Simulation summary

HfPN3 [C2/c] by r²SCAN => r2SCAN gap without the coupling 2.74 eV